First-principles data

- a-InGaZnO (In:Ga:Zn = 1:4:1), Ga atom (bonded to 5 O; to 6 O without the defect; 3.14 Å from the defect) at interstitial H (charge +1; as a hydroxyl; nearest metals Ga at 2.3 Å, Ga at 2.4 Å, Ga at 2.7 Å, Ga at 3.0 Å and Ga at 3.0 Å): LAK on r²SCAN geometries (remark: such values missed their lab check; a learned potential made the glass) C_Q(⁷¹Ga) 21.4 MHz
- diffusion of the Si self-interstitial along the coincidence interface of C54 TiSi2(001) with N-terminated wurtzite AlN(000-1), 0.1° twist, 4:9 matching of 2D unit cells, 2.5% and 1.9% strain on the AlN side, axes a, b, c in order of increasing length: RPBE (remark: the same calculation in r2SCAN missed its lab check; an idealized interface) E_seg relative to the same defect in bulk TiSi2 (negative = bound) -2.79 eV
- normal Si-O bond in the near-interface region of SiO2 on Si-strained Si0.75Ge0.25(001), 0.8 Å into the amorphous SiO2 from interface 1, total charge 0, reaction: Si-O + H2O → Si-OH + H-O: HSE (remark: one path at one site in one model; the bonds that change differ from those named; not checked against measurements) forward energy barrier 2.04 eV, reverse barrier 0.50 eV, ΔE_rxn 1.54 eV
- TiF3-NH2 + H2O2 reaction (aq, Ti–N cleavage, O–O retained, cluster model of oxidized Ti nitride surface), 1 M etchant, 3 more waters treated explicitly, bond from the metal to the incoming group forms first: B3LYP-D4/C-PCM (remark: this method missed its lab check; the metal has fewer neighbors than in many solids, so may react far more easily than its film; the metal may hold too few waters; ωB97M-V's barriers on metals are below measured ones) Gibbs energy change at 25 °C on going from the structure at the foot of the ωB97M-V barrier to the one at its top 39.9 kJ mol⁻¹
- alpha-quartz silicon dioxide (space group #154), (Hf_Si–Li_i) defect complex, charge 0, spin 1/2, about C2 symmetry, nucleus: O with 2 Si at 1.61 Å, 3.43 Å from the atom with the most spin, mean of 2 alike: DD-PBE0 on HSE06 geometries (remark: this charge is never the stable one) isotropic hyperfine parameter a for ¹⁷O -19.3 MHz, ¹⁷O anisotropic hfi parameter (A∥ − a)/2 -1.17 MHz, ¹⁷O quadrupolar coupling constant C_Q -5.65 MHz, integrated spin magnetization in the atom's Voronoi volume 0.032 electrons
- interstitial O near the interface of amorphous HfO2 on amorphous Al2O3, 4.9 Å into the amorphous Al2O3 from interface 1, bonded to 2 Al + 1 O at charge 0, bonded to 3 Al at charge -2: HSE (remark: one site in one model; the defect moves or rebonds away from this site; its depth differs with its charge) total spin moment in charge state -1 1 μ_B, shortest bond distance from the O atom, to a neighbouring Al, charge state -1 1.777 angstrom, IAO charge on the oxygen atom (q = -1) -0.91 e, largest Hirshfeld-projected spin on any one atom, an O atom, charge state -1 0.58 μ_B
- amorphous InGaZnO4 with a surface OH density of 6.9 nm⁻², surface O atom (bonded to Zn and Ga, and to Sn of the adsorbate; 0.5 Å below the adsorbate-free surface's top heavy atom) beside the adsorbed product of the step O-SnMe(NMe2)2* + H2O → O-SnMe(NMe2)(OH)* + HNMe2 (earlier: SnMe(NMe2)3 binds at O-H and loses NMe2 as HNMe2), adsorbate coverage of 0.86 per nm²: r²SCAN ΔSCF on r²SCAN+rVV10 geometries (remark: its lab check passed, but had no case like this; one small patch, and a learned potential made the glass; the surface is metastable, as it has a lower form; the product may have lower forms) O 1s BE (vs. E_vac of the adsorbate-free surface, one-point calibration to experiment) 534.96 eV, O 1s chemical shift referenced to the substrate's own O 1s line 0.41 eV, O 1s CLS in the initial-state approximation, relative to the substrate peak 0.09 eV, core-hole screening contribution to the O 1s BE shift relative to the substrate signal 0.32 eV
- H3O⁺-assisted cleavage of the Ti–O bond by HF in water for the Ti(OH)F2-OTi(OH)3 cluster model of TiO2, etchant conc. 1 M, its parts pre-associated, 3 added explicit waters, alternate to the lowest path located, metal takes up the entering group first: PBE0-D3(BJ)/SMD//B3LYP-D4 (remark: this method missed its lab check; the metal has fewer neighbors than in many solids, so may react far more easily than its film; the metal may hold too few waters; ωB97M-V's barriers on metals are below measured ones; forms with a further bridge, which can be much lower, were left out) ΔG‡ at 25 °C (maximum rise in G from the reactants or any prior minimum) 64.7 kJ mol⁻¹
- bare anatase TiO2(101), ordered monolayer of the thiol C6HF5S (R-SH → RS* + H*, R = pentafluorophenyl, H* on a surface anion), 3.45 molecules per nm², 2 per cell: optB88-vdW on rev-vdW-DF2 geometries (remark: this kind of calculation missed its lab check; such changes were mostly too negative) vacuum level shift ΔE_vac on coating, excluding band bending 0.82 eV
- polar Pca2₁ Hf0.5Zr0.5O2 with cation-site fractions of 6.25% Ge and 6.25% Ce, stress-free, single Hf14Zr14Ge2Ce2O64 special quasirandom structure, lowest-barrier path found without constraints for polarization reversal in 32 formula units: LDA (remark: not checked against measurements; the path passes a structure below both polar states; its saddle is one of uniform reversal) polarisation switching barrier 5.9 meV per formula unit
- θ-Al2O3 (space group C2/m), F on O's site next to F on O's site, charge +1, spin 1/2, on the O site with 3 Al at a mean 1.83 Å and the O site with 3 Al at a mean 1.79 Å, about C1 symmetry, nucleus: F with 3 Al at 1.84 to 1.98 Å, part of the defect, 1.9 Å from the atom with the most spin: r²SCAN on HSE06 geometries (remark: this charge is never the stable one) integrated spin magnetization in the atom's Voronoi volume 0.107 electrons
- the reaction Al(CH3)F2* → AlF2* + CH3* on Pt(111): non-spin-polarized r²SCAN+rVV10//rev-vdW-DF2 (remark: the same calculation in rev-vdW-DF2 missed its lab check; these minima needn't be the lowest) forward activation energy from the local minimum immediately preceding the transition state 0.097 eV, intrinsic reverse barrier from the local minimum adjoining the transition state on the product side 0.454 eV
- zincblende gallium(III) phosphide, Sn_P center, charge +1, spin 1, about C3v symmetry, nucleus: Ga with 3 P at 2.35 Å and 1 Sn at 2.53 Å, 2.53 Å from the atom with the most spin: HSE (remark: the ground state is unsure; rough, as it's sensitive to the k-mesh; the isotropic part lacks core polarization) ⁶⁹Ga A-tensor eigenvalue of least magnitude -48.1 MHz, middle principal value of A(⁶⁹Ga) by magnitude -48.1 MHz, ⁶⁹Ga A-tensor eigenvalue of largest magnitude -53.3 MHz
- GaN(10-10) whose top Ga and N atoms carry one OH and one H respectively, after Cl has displaced 2.0 OH per nm², 0.99 nm² surface cell: r²SCAN+rVV10 broken back-bond count per simulation cell 0
- monoclinic hafnium dioxide (space group #14), Rh_Hf center, charge state 0, total spin 1/2, approximate point group C1: DD-PBE0 on HSE06 geometries integrated spin density summed over all Hf sites 0.01 electrons, integrated spin density summed over all O sites 0.25 electrons, integrated spin density summed over all Rh sites 0.74 electrons
- H/Si0.5Ge0.5(100)-(2×1) at a coverage of one H on each dimer atom, etch step (*Ge)2(*SiH)Ge• + CH3Cl(g) → (*Ge)2(*SiH)GeCl + CH3(g) (the dangling bond taking Cl from CH3Cl), 1.22 nm² surface cell: transition-state theory on rev-vdW-DF2//r²SCAN+rVV10 (remark: r2SCAN+rVV10 missed its lab check on barriers; one random arrangement of the alloy; semilocal DFT tends to lower or remove radicals' barriers) log base 10 of the number of barrier crossings per second per open site from the gas at 25 °C and 1 Torr 0.4, log base 10 of the number of barrier crossings per second per open site from the gas at 250 °C and 1 Torr 1.9, log base 10 of the number of barrier crossings per second per open site from the gas at 600 °C and 1 Torr 2.9, log₁₀ of the surface reaction rate constant k (s⁻¹) from the adsorbed state at 25 °C 6.2, log₁₀ of the surface reaction rate constant k (s⁻¹) from the adsorbed state at 250 °C 9.0, log₁₀ of the surface reaction rate constant k (s⁻¹) from the adsorbed state at 600 °C 10.6